{"formula": "VTiSi4", "sg": "F222", "xc": "r²SCAN", "DOS within ~0.2 eV of E_F [states/eV per atom]": 0.316}